Calculated properties

According to r2SCAN, Mg$_2$RhSn$_2$ (#12) has a L* value of 78, a CIELAB a* (+ red, − green) of 0.00, a CIELAB b* of 0.00 and a chroma in the CIE L*a*b* colour space of 1.

At the r2SCAN level, RhPt$_2$Cu$_5$ (#139) shows a L* value of 83, a CIELAB a* (+ red, − green) of 2, a CIELAB b* of 4 and a chroma in the CIE L*a*b* colour space of 4.

According to r2SCAN, La$_8$Ag$_2$In (#12) has a L* value of 85, a CIELAB a* (+ red, − green) of -2, a CIELAB b* of 5 and a chroma in the CIE L*a*b* colour space of 5.

At the r2SCAN level, Cu5Zn (C2/m) shows a L* value of 88, a CIELAB a* (+ red, − green) of 5, a CIELAB b* of 12 and a chroma in the CIE L*a*b* colour space of 13.

At the r2SCAN level, ordered Ba$_{0.2}$Sr$_{0.8}$Mg (#123) shows a L* value of 81, a CIELAB a* (+ red, − green) of -5, a CIELAB b* of 0.00 and a chroma in the CIE L*a*b* colour space of 5.

At the r2SCAN level, Re$_3$Ge$_7$ (#63) shows a L* value of 74, a CIELAB a* (+ red, − green) of 1, a CIELAB b* of -3 and a chroma in the CIE L*a*b* colour space of 3.

According to r2SCAN+rVV10, Ba$_2$RhAuN (#123) has a L* value of 72, a CIELAB a* (+ red, − green) of -1, a CIELAB b* of 7 and a chroma in the CIE L*a*b* colour space of 7.

According to r2SCAN, BaCu$_2$Au$_9$ (#141) has a L* value of 81, a CIELAB a* (+ red, − green) of 5, a CIELAB b* of 13 and a chroma in the CIE L*a*b* colour space of 14.

According to r2SCAN, Pt8Ga2As (P4/mmm) has a L* value of 85, a CIELAB a* (+ red, − green) of -1, a CIELAB b* of 1 and a chroma in the CIE L*a*b* colour space of 1.

According to r2SCAN, Ni2Rh2GeSi (P4mm) has a L* value of 74, a CIELAB a* (+ red, − green) of 1, a CIELAB b* of 3 and a chroma in the CIE L*a*b* colour space of 3.

According to r2SCAN, EuPdCuP2 (I-4m2) has a L* value of 70, a CIELAB a* (+ red, − green) of 2, a CIELAB b* of 2 and a chroma in the CIE L*a*b* colour space of 3.

At the r2SCAN level, AgMg2N (Cmcm, orthorhombic) shows a L* value of 79, a CIELAB a* (+ red, − green) of 2, a CIELAB b* of 9 and a chroma in the CIE L*a*b* colour space of 9.

According to r2SCAN, Nb6Zn6N (Fd-3m) has a L* value of 79, a CIELAB a* (+ red, − green) of 0.00, a CIELAB b* of 1 and a chroma in the CIE L*a*b* colour space of 1.

According to r2SCAN, PrNi2Sn2 (I4/mmm) has a L* value of 69, a CIELAB a* (+ red, − green) of -6, a CIELAB b* of 0.00 and a chroma in the CIE L*a*b* colour space of 6.

According to r2SCAN+rVV10, PrBi (#123) has a L* value of 76, a CIELAB a* (+ red, − green) of -1, a CIELAB b* of -2 and a chroma in the CIE L*a*b* colour space of 2.

According to r2SCAN, CaAuIn$_3$ (#11) has a L* value of 84, a CIELAB a* (+ red, − green) of 1, a CIELAB b* of -1 and a chroma in the CIE L*a*b* colour space of 2.

At the r2SCAN level, AgIn$_{12}$Bi$_3$ (#123) shows a L* value of 92, a CIELAB a* (+ red, − green) of 0.00, a CIELAB b* of 1 and a chroma in the CIE L*a*b* colour space of 1.

At the r2SCAN level, LaNb$_6$Sn$_6$ (#71) shows a L* value of 75, a CIELAB a* (+ red, − green) of 2, a CIELAB b* of 3 and a chroma in the CIE L*a*b* colour space of 3.

At the r2SCAN level, SrLaPdPt (#38) shows a L* value of 71, a CIELAB a* (+ red, − green) of 4, a CIELAB b* of -5 and a chroma in the CIE L*a*b* colour space of 6.

According to r2SCAN, FeZn$_3$ (#194) has a L* value of 79, a CIELAB a* (+ red, − green) of 0.00, a CIELAB b* of 4 and a chroma in the CIE L*a*b* colour space of 4.

At the r2SCAN level, ZrPt$_2$Au (#119) shows a L* value of 77, a CIELAB a* (+ red, − green) of -2, a CIELAB b* of -1 and a chroma in the CIE L*a*b* colour space of 2.

According to r2SCAN, In$_8$IrO$_8$ (#225) has a L* value of 51, a CIELAB a* (+ red, − green) of -1, a CIELAB b* of -14 and a chroma in the CIE L*a*b* colour space of 14.